| Formula | Case | Method | Remark | Result |
|---|---|---|---|---|
| missing silicon atom with 3 added H near the interface of amorphous SiO2 on amorphous InGaZnO4 | 1.8 Å into the a-SiO2 from interface 1 | HISS | one site in one model; includes a wider rearrangement of the stack; an unsure charge correction; the same calculation in HSE06 missed its lab check | thermodynamic transition level ε(+1/-1) relative to the valence band maximum of amorphous InGaZnO4 1.82 eV |
| amorphous InGaZnO4 with 6.9 OH/nm² | band of the O-H stretch of OH bonded to Ga (one mode per cell) at the reacting site before the step O-H* + SiMe3(NMe2) → O-SiMe3* + HNMe2, in-plane cell area of 1.2 nm² | PBEsol | not checked against measurements; one small patch, and a learned potential made the glass; rough, from few k-points | IR intensity per cell summed over both in-plane directions 13 km/mol |
| hydroxylated hexagonal La2O3(0001), with 10.0 OH per nm² | band of the O-H stretch of weakly hydrogen-bonded OH bonded to two La (one mode per cell) at the reacting site before the step O-H* + MoO2Cl2 → O-MoO2Cl* + HCl, 1.2 nm² cell | PBEsol | one of several forms of this termination | ⟨d⟩ of the stretching bonds 0.973 angstrom |
| AlN (P63mc) with As on 2.78% of the N sites (1.3×10²¹ cm⁻³) | periodic array of neutral dopants, at the undoped r2SCAN lattice, no spin-orbit coupling | HSE06 on r²SCAN geometries | not checked against measurements | ΔE_CBM (doped minus undoped, host cores aligned) -0.025 eV; spectral weight retained by the conduction band edge 90 %; percentage contribution of arsenic to the conduction band minimum (CBM) 0.8 % |
| (001) surface of SnF4 | reaction Sn* + 4 F* + 4 HI(g) → Sn vacancy + SnI4(g) + 4 HF(g) at a top Sn atom (originally bonded to 6 F), surface area of 1.65 nm² per cell | RPBE//r²SCAN+rVV10 | r2SCAN+rVV10 missed its lab check on which materials etch | overall reaction energy, normalised to the number of atoms removed -0.96 eV |
| Zn and Ge co-doped wurtzite GaN (25% and 25% of cation sites, respectively) | zero external stress, random alloy modelled by one Ga24Zn12Ge12N48 SQS | r²SCAN+rVV10 | - | effective coordination number around Ga 3.9; mean bond distance of Ga to its bonded neighbours 1.940 angstrom; effective coordination number around Zn 3.9; mean bond distance of Zn to its bonded neighbours 2.012 angstrom; effective coordination number around Ge 3.9; mean bond distance of Ge to its bonded neighbours 1.870 angstrom |
| free-standing (110) slab of tetragonal (P42/nmc) HfO2 with 8 cation layers | indexed with a = 3.6 Å, b = 3.6 Å, c = 5.2 Å, slab cell relaxed in plane, per-area values normalized to the as-cut area, no adsorbates | one-shot HSE06 on r²SCAN+rVV10 orbitals and geometries | not checked against measurements; the k-mesh can miss a band edge | electron affinity from the bulk band edge for the surface with the higher vacuum level 2.78 eV; bulk-based EA of the surface with the lower E_vac 2.69 eV |
| the reaction CH3CH(CH3)OH* → CH3CH(CH3)O* + H* on Ru(0001) precovered with 2.9 PF3 per nm² | 1.02 nm² cell | harmonic transition-state theory on optB88-vdW//rev-vdW-DF2 | the same calculation in rev-vdW-DF2 missed its lab check on clean surfaces' barriers; may be too fast, as any rise to the separated fragments isn't counted | log10(k1/s⁻¹), forward step, T = 200 °C 6.0; log10(k1/s⁻¹), forward step, T = 300 °C 7.2; log10(k1/s⁻¹), forward step, T = 400 °C 8.0 |
| substitutional gallium (Ga_Hf) near the interface in an amorphous HfO2-on-In3GaZn2O8 stack, both layers amorphous | distance to interface 2 = 2.0 Å, in a-HfO2, O coordination number 7 | HSE06 | one site in one model; this method missed its lab check | isotropic 17O hyperfine splitting constant of the atom bearing the most spin density, in the 0 charge state -51.9 MHz |
| bare Si(100)-p(2×2), buckled-dimer reconstruction | reaction MoO2Cl* → MoO2* + Cl* (further dissociation; following MoO2Cl2 → MoO2Cl* + Cl*; the grafted Mo is bonded to one Si of the surface), A = 1.18 nm² per surface cell | r²SCAN+rVV10 | not checked against measurements; its electronic state is in doubt | best-site reaction energy to the product, among the sites sampled -0.13 eV |
| alpha-Ga2O3 | Pt interstitial, at the chemical-potential limit giving the lowest formation energy, Δμ(Pt) = 0 eV (elemental reference) | r²SCAN with HSE06 band edges | a lower state may be missing; not converged with the cell's size; an unsure finite-size correction; not checked against measurements | E_form at the VBM (q = +5) -4.04 eV |
| polar tetragonal (P4mm) KNbO3(001) slab between the (001) faces of two short-circuited iridium electrodes | film of 16 cation planes ending in NbO2 below and KO above, iridium (fcc) electrodes adopting the film's in-plane lattice, abrupt single-domain model, polarized toward the top interface by spontaneous reversal from the opposite polarity, planes counted from the interface P points away from | r²SCAN+rVV10 | not checked against measurements | local density of states at the Fermi energy in cation plane 7 5.6e-05 per eV per cation; local density of states at the Fermi energy in cation plane 8 8.4e-07 per eV per cation; local density of states at the Fermi energy in cation plane 9 6.7e-05 per eV per cation; local density of states at the Fermi energy in cation plane 10 2.3e-06 per eV per cation; local density of states at the Fermi energy in cation plane 11 0.00050 per eV per cation; local density of states at the Fermi energy in cation plane 12 1.8e-05 per eV per cation |